Calculations on the (110) face of zinc-blende CdSe (space group F4̄3m, no. 216) (6.5 Å film) with PBEsol yield a surface formation energy of 0.4 J/m^2.